Q: What does LAK on r2SCAN geometries give for an O atom (bonded to 2 In and 1 Zn; 3.52 Å from the defect) at an O vacancy holding one H (charge -1; as H on metal; the missing O was bonded to 2 In and 2 Zn; nearest metals Zn at 1.8 Å, Zn at 1.9 Å, In at 2.1 Å, In at 2.6 Å and Zn at 3.7 Å) in amorphous phase of In-Ga-Zn-O with 3:1:1 cation stoichiometry (remark: such values missed their lab check; a learned potential made the glass; it may ionize in a larger cell; metals trap two of the electrons, and in HSE06 such forms are almost never as stable as charge +1)?
A: The ¹⁷O quadrupole coupling constant (C_Q) is 4.07 MHz.

Q: What does r2SCAN give for an O atom (bonded to 1 In and 2 Ga at 1.87 to 2.29 Å) in amorphous phase of In-Ga-Zn-O with 2:3:1 cation stoichiometry (defect-free, quenched sample 5) (remark: such values missed their lab check; a learned potential made the glass)?
A: The ¹⁷O quadrupole coupling constant (C_Q) is 5.68 MHz and the electric-field-gradient (EFG) asymmetry η is 0.49.

Task: estimate the HSE06 on r2SCAN geometries result for an O atom (neighbours Ga at 1.83 Å (which has 4 O), Ga at 1.84 Å (4 O), Zn at 2.08 Å (4 O); 2.72 Å from the defect) at interstitial H (charge -1; as H on metal; nearest metals Zn at 1.7 Å, Zn at 1.8 Å, Ga at 3.0 Å, Ga at 3.1 Å and Ga at 3.1 Å) in a-Ga-Zn-O (cation ratio Ga:Zn = 1:1) (remark: such values missed their lab check; a learned potential made the glass; usually not the lowest form at this charge).
Answer: ¹⁷O quadrupole coupling constant (C_Q) 5.18 MHz and electric-field-gradient (EFG) asymmetry η 0.61

Task: estimate the r2SCAN result for an O atom (bonded to 1 Ga and 3 Zn; 3.11 Å from the defect) at an O vacancy holding one H (charge +1; as H on metal; the missing O was bonded to 1 Ga and 3 Zn; nearest metals Zn at 1.7 Å, Zn at 2.1 Å, Zn at 2.2 Å, Ga at 3.0 Å and Zn at 3.4 Å) in a-Ga-Zn-O (cation ratio Ga:Zn = 1:5) (remark: such values missed their lab check; a learned potential made the glass).
Answer: ¹⁷O quadrupole coupling constant (C_Q) 2.20 MHz and electric-field-gradient (EFG) asymmetry η 0.34